First-principles data

a trigonal PtSe2(0001)/hexagonal ZnS(10-10) [4H polytype] stack, coincidence cell 3 was studied in r2SCAN+rVV10 (remark: this method failed a lab check: work of separation), where its work of separation per unit area equals 0.400 J m⁻².

a cubic La(100)/B1 LiF(100) stack was studied in r2SCAN+rVV10, where its shortest film–substrate distance equals 3.05 angstrom and its interface dipole potential equals 1.26 eV.

hexagonal MgTe(10-10) on top of orthorhombic RuSb2(010) was studied in r2SCAN+rVV10 with HSE06 band edges, where its hole barrier from the film into the substrate equals -0.927 eV and its electron barrier from the substrate into the film equals 1.66 eV.

Within r2SCAN+rVV10, Pnma Ca2Ge(001) on P41212 SiO2(001) is found to have a shortest film–substrate distance of 2.20 angstrom.

P63/mmc InSe(0001) on I-42d CaGeN2(110) was studied in r2SCAN+rVV10 with HSE06 band edges, where its hole barrier from the film into the substrate equals -0.383 eV and its electron barrier from the substrate into the film equals -3.27 eV.

Within r2SCAN+rVV10, a cubic YN(100)/cubic LiCl(100) stack is found to have a work of separation per unit area of 1.13 J m⁻², a shortest film–substrate distance of 2.22 angstrom and an interface dipole potential of -1.27 eV.

Within DFT-r2SCAN, PbHf2O6 (lead hafnium oxide) (space group P42/mnm) is found to have an ε_elec from r2SCAN of 4.93.

Within r2SCAN+rVV10 with HSE06 band edges, P-6m2 WC(10-10) on Fm-3m MgO(100) (remark: this method failed a lab check: a barrier's change between two metals on one substrate) is found to have a Schottky barrier Φ_n of 4.13 eV and a Schottky barrier Φ_p of 2.56 eV.